Calculated properties

With r2SCAN+rVV10, we obtain for Bi3Se4 (C2/m) an average imaginary part of the interband relative permittivity (800–2500 nm) of 8.7.
With r²SCAN, we obtain for Zr2Al3 (Fdd2) an average imaginary part of the interband relative permittivity (800–2500 nm) of 27.
With r²SCAN, we obtain for Pd8As (I4/mmm) an average imaginary part of the interband relative permittivity (800–2500 nm) of 68.
Calculations on β-divanadium nitride (P-31m) with r²SCAN yield an average imaginary part of the interband relative permittivity (800–2500 nm) of 45.
Calculations on Ca2Ir4PtB4 (Fmmm) with r²SCAN yield an average imaginary part of the interband relative permittivity (800–2500 nm) of 20.
Calculations on Pd8AgTe2 (C2/m) with r²SCAN yield an average imaginary part of the interband relative permittivity (800–2500 nm) of 46.
Calculations on CaNi2P4 (Fddd) with r²SCAN yield an average imaginary part of the interband relative permittivity (800–2500 nm) of 19.
With r²SCAN, we obtain for Pd3Au4In (Immm) an average imaginary part of the interband relative permittivity (800–2500 nm) of 28.
With r²SCAN, we obtain for BaAl2Ge2 (I4/mmm) an average imaginary part of the interband relative permittivity (800–2500 nm) of 9.4.
With r²SCAN, we obtain for La2HfZrPt2 (Ibam) an average imaginary part of the interband relative permittivity (800–2500 nm) of 18.
With r²SCAN, we obtain for ScZnAl2 (Cmcm) an average imaginary part of the interband relative permittivity (800–2500 nm) of 34.
Calculations on RhPdPt2 (R-3m) with r²SCAN yield an average imaginary part of the interband relative permittivity (800–2500 nm) of 71.
With r²SCAN, we obtain for ZrTiBi (Cmcm) an average imaginary part of the interband relative permittivity (800–2500 nm) of 35.
With r²SCAN, we obtain for CuSi (Pnma) an average imaginary part of the interband relative permittivity (800–2500 nm) of 29.
With r²SCAN, we obtain for Zr2RhAs (P21/m) an average imaginary part of the interband relative permittivity (800–2500 nm) of 31.
Calculations on BaCu2Sb4 (Fddd) with r2SCAN+rVV10 yield an average imaginary part of the interband relative permittivity (800–2500 nm) of 15.
Calculations on Sc2ZnC (P63/mmc) with r²SCAN yield an average imaginary part of the interband relative permittivity (800–2500 nm) of 31.
With r²SCAN, we obtain for MgRuZn (Imma) an average imaginary part of the interband relative permittivity (800–2500 nm) of 26.
With r²SCAN, we obtain for La2Au2SnSi (P3m1) an average imaginary part of the interband relative permittivity (800–2500 nm) of 28.
Calculations on Zr4SiAs (P4/mcc) with r²SCAN yield an average imaginary part of the interband relative permittivity (800–2500 nm) of 34.
Calculations on Ti2RuB2 (P4/mbm) with r²SCAN yield an average imaginary part of the interband relative permittivity (800–2500 nm) of 36.
Calculations on ScRuIn (Cmcm) with r²SCAN yield an average imaginary part of the interband relative permittivity (800–2500 nm) of 33.
Calculations on Cu5Al3 (Cmmm) with r²SCAN yield an average imaginary part of the interband relative permittivity (800–2500 nm) of 17.
With r2SCAN+rVV10, we obtain for Y8SbP3Te4 (R-3m) an average imaginary part of the interband relative permittivity (800–2500 nm) of 6.0.
With r²SCAN, we obtain for SrPd4CuSb2 (R-3m) an average imaginary part of the interband relative permittivity (800–2500 nm) of 23.
Calculations on Co4Rh3 (I4/mmm) with r²SCAN yield an average imaginary part of the interband relative permittivity (800–2500 nm) of 53.
With r²SCAN, we obtain for Sc2IrGe2 (P4/mbm) an average imaginary part of the interband relative permittivity (800–2500 nm) of 18.
Calculations on La2MgSb4 (P-4m2) with r2SCAN+rVV10 yield an average imaginary part of the interband relative permittivity (800–2500 nm) of 10.
With r²SCAN, we obtain for MgCo2Sn4 (R-3m) an average imaginary part of the interband relative permittivity (800–2500 nm) of 30.
With r²SCAN, we obtain for Sc3Ru2Ga (P4/mmm) an average imaginary part of the interband relative permittivity (800–2500 nm) of 21.
With r²SCAN, we obtain for TiTa3Mn2 (P4/mmm) an average imaginary part of the interband relative permittivity (800–2500 nm) of 30.
With r²SCAN, we obtain for SrOs2P2 (I4/mmm) an average imaginary part of the interband relative permittivity (800–2500 nm) of 14.